DFT results

a 6-atom Mn cluster on bare InP(110), lowest flat-lying form; r2SCAN+rVV10 (remark: the flat form isn't level); minimum Mn–Mn distance within the cluster 2.66 Å; shortest distance to a surface P atom 2.40 Å; Q_Bader of the cluster 3.21 e; Hirshfeld net spin population N↑ − N↓ of the cluster 8.8 μB; binding energy of the cluster to the surface, relative to the free cluster in the same frozen geometry (positive if bound) 12.11 eV
Mn_5/β-Mo2N(001) (bare surface), most stable isomer lying flat on the surface; GGA-PBEsol; minimum Mn–Mn distance within the cluster 2.74 Å; shortest distance to a surface N atom 1.85 Å; Q_Bader of the cluster 0.73 e; Hirshfeld net spin population N↑ − N↓ of the cluster 12.2 μB; binding energy of the cluster to the surface, relative to the free cluster in the same frozen geometry (positive if bound) 13.97 eV
5-atom manganese cluster on the (111) surface of silver, most stable 3D or vertical isomer; r2SCAN+rVV10; minimum Mn–Mn distance within the cluster 2.55 Å; shortest distance to a surface Ag atom 2.67 Å; Q_Bader of the cluster 1.47 e; Hirshfeld net spin population N↑ − N↓ of the cluster 4.8 μB; binding energy of the cluster to the surface, relative to the free cluster in the same frozen geometry (positive if bound) 6.49 eV